DFT results

LaPdBi₂ (space group P4/nmm, tetragonal) by r2SCAN meta-GGA => formation enthalpy -0.80 eV per atom
BaNiRuP2 (space group I-4m2) by r2SCAN meta-GGA (remark: the magnetic order is undecided) => total magnetic moment per atom 0.11 μB per atom
elpasolite CLLC by DFT (PBEsol) => total magnetic moment per atom 0.00 μB per atom
RuSi₄P₄ (space group P1, triclinic) by r2SCAN+rVV10 => total magnetic moment per atom 0.00 μB per atom
PtSi₄As₂ (space group Cm, monoclinic) by r2SCAN+rVV10 => cell volume per atom 18.4 Å³ per atom
Sr₂(CO₃)(SeO₃) (space group Pm, monoclinic) by DFT (PBEsol) => cell volume per atom 14.0 Å³ per atom
ThHf(CN₂)N₂ (space group P3m1, trigonal) by at 0 K, r2SCAN => max. clamped EO coefficient r_ij 11.06 pm/V, clamped (n³r)_max 151.0 pm/V, maximum clamped EO figure of merit n³r/ε_r (ε_r in the field direction) 6.77 pm/V
In(NO₃)₂F (space group C2/m, monoclinic) by r2SCAN+rVV10 => total magnetic moment per atom 0.00 μB per atom